At the r²SCAN on HSE06 geometries level, Sn_Si–N_Si in diamond cubic silicon [Fd-3m, no. 227] (charge 0, spin 1/2, about C3v symmetry, nucleus: Si with 4 Si at 2.35 to 2.36 Å, 6.0 Å from the atom with the most spin, mean of 3 alike) shows a Voronoi spin population of the atom of 0.017 electrons.

According to PBEsol on HSE06 geometries, the Vac_O defect in monoclinic hafnium oxide [P21/c, no. 14] (charge -2, spin 1, on the O site with 4 Hf at a mean 2.20 Å, about C1 symmetry, nucleus: Hf with 6 O at 2.10 to 2.26 Å, with the most spin) (remark: the ground state is unsure) has a Voronoi spin population of the atom of 0.334 electrons.

According to DD-PBE0 on HSE06 geometries, Vac_Si–N_C in 3C-silicon carbide (3C polytype, charge 0, spin 3/2, about C3v symmetry, nucleus: Si with 4 C at 1.84 to 1.90 Å, 1.84 Å from the atom with the most spin, mean of 3 alike) (remark: a state with opposed spins is lower; not HSE06's ground state) has a Voronoi spin population of the atom of 0.012 electrons.

At the r²SCAN on HSE06 geometries level, the C_Si defect in beta-silicon nitride (charge +1, spin 1/2, about Cs symmetry, nucleus: Si with 4 N at 1.72 to 1.73 Å, 1.72 Å from the atom with the most spin) shows a Voronoi spin population of the atom of 0.007 electrons.